Q: What does harmonic transition-state theory on optB88-vdW//rev-vdW-DF2 give for the reaction Ru(C2H5)Cp(CO)2* + O* → Ru(CH3CH)Cp(CO)2* + OH* on Ru(0001) precovered with 5.0 O per nm² (1.59 nm² cell) (remark: the same calculation in rev-vdW-DF2 missed its lab check on clean surfaces' barriers; may be too fast, as any rise to the separated fragments isn't counted)?
A: The log10 of the forward rate coefficient in s⁻¹ per surface site at 200 °C, for unit coverages of the reactants is 1.6, the log10 of the forward rate coefficient in s⁻¹ per surface site at 300 °C, for unit coverages of the reactants is 3.5 and the log10 of the forward rate coefficient in s⁻¹ per surface site at 400 °C, for unit coverages of the reactants is 4.9.